Q: What does r²SCAN give for Au8In2Ge (001) (space group Immm, No. 71) (17.7 Å thick)?
A: The workfunction is 4.5 eV.

Task: estimate the PBEsol result for a thin film exposing the (110) face of Ru2Rh2NiAl5 (approximately 8 Å thick, with Cu on the outermost Ru sites).
Answer: workfunction 4.9 eV

Task: estimate the optB88-vdW result for the (100) surface of CaPt2AlSi (space group P4/nmm) (12.4 Å film).
Answer: workfunction 4.1 eV

Task: estimate the rev-vdW-DF2 result for an isolated sheet of WReTe4 (space group P-1, No. 2) (layer count 2).
Answer: workfunction 4.6 eV